With HSE06, we obtain for monoclinic Cl<sub>6</sub>Na<sub>3</sub>Y a calculated smallest valence-to-conduction band separation at the same k-point of 6.67 eV.